1. ilmenite-type NaMnCl3, double counting: following, kelvin: 600: PBEsol+DMFT at 600 K, paramagnetic max. long-lived local moment mz (DMFT, PM phase) 4.9 Bohr magnetons
2. pyrophanite (MnTiO3), double counting: following, kelvin: 600: PBEsol+DMFT at 600 K, paramagnetic max. long-lived local moment mz (DMFT, PM phase) 4.8 Bohr magnetons, largest DMFT instantaneous local moment m_inst along the spin quantisation axis 4.84 Bohr magnetons